Calculations on MnRhAs in F-43m with GGA-PBE yield a magnetic moment of 1.02 Bohr magnetons per atom.
Calculations on Cu$_4$LaCl$_{12}$ in Im$\bar{3}$, No. 204 with r²SCAN yield a magnetic moment of 0.00 Bohr magnetons per atom.
With HSE06+D3, we obtain for Cs3Sb in P63/mmc a magnetic moment of 0.00 Bohr magnetons per atom.
Calculations on Ni$_2$Cd$_5$O$_8$ in Immm, No. 71 with r²SCAN+U yield a magnetic moment of 0.00 Bohr magnetons per atom.